Crystal & Space group & Case & Method & Remark & Result & expt. \\
\hline
orthorhombic ordered Mg0.5Zn0.5O & No. 65 & under biaxial strain of +1.5% in the (001) plane, other dimensions fixed & DFT-r2SCAN & - & strain energy 4.068 meV atom⁻¹; mean in-plane stress (negative in compression) 3.599 GPa & - \\
orthorhombic hafnium monosilicide & No. 63 & - & r2SCAN+rVV10 & doubtful: it includes the strain energy of another functional's geometry & formation energy -0.87 eV atom⁻¹ & HfSi (Pnma): formation enthalpy = -142.26 kJ/mol, or -0.73719 eV/atom \\
monoclinic AlIn2 & No. 12 & - & DFT-HSE06 & - & V/N 23.4 Å³ per atom & - \\
orthorhombic Ni3S & No. 63 & +1.5% isotropic strain within the (001) plane & r2SCAN+rVV10 & - & density of states N(E) averaged over approximately E_F ± 0.2 eV 0.880 states/eV per atom; strain energy 3.351 meV atom⁻¹; mean in-plane stress (negative in compression) 2.981 GPa & - \\
orthorhombic CaHf2O6Pb & No. 44 & - & DFT-r2SCAN & doubtful: two programs disagree under PBEsol & lowest zone-center optical phonon frequency (negative if imaginary) -39.56 cm^-1 & - \\
orthorhombic PdRb2SeTe & No. 44 & - & DFT-r2SCAN & - & static relative permittivity 9.6 & - \\
orthorhombic arsenic trisulfide & No. 62 & - & mBEEF & - & calculated band-gap energy 1.39 eV & As2S3 (amorphous): optical gap = 2.32 eV (298 K, Tauc gap) \\
hexagonal AlCo3GaSr & No. 194 & - & DFT-HSE06 & - & magnetization M 0.83 μB per atom & - \\
rhombohedral PdSe3Te3Ti2 & No. 146 & - & rVV10 & - & V/N 25.5 Å³ per atom & - \\
trigonal Br6Mo & No. 162 & at a pressure of 4.5 GPa & DFT (LDA) & - & V/N 23.0 Å³ per atom & - \\
CsSrCO3F & P-6m2 & +1.5% biaxial strain in the (11-20) plane, other dimensions held & DFT-PBEsol & - & static relative permittivity 7.9 & - \\
LiVOsGe & F-43m & - & RPA@r2SCAN & - & formation energy -0.31 eV atom⁻¹ & - \\
Sn2PtS4Se2 & C2/m & -0.5% biaxial strain in the (100) plane & HSE06+D3(BJ) & - & calculated smallest valence-to-conduction band gap at the same k-point 1.907 eV & - \\
MnAl & P4/mmm & at 15 GPa & DFT-r2SCAN & doubtful: the cell isn't fully relaxed & calculated band-gap energy 0.00 eV & - \\
hexagonal Ta4Ti3 & No. 191 & - & RPA@r2SCAN & - & formation energy 0.18 eV atom⁻¹ & - \\
tetragonal AgGa2LiTe4 & No. 82 & - & SG4 & - & hole eff. mass (directional harmonic avg.) 0.254 m_e & - \\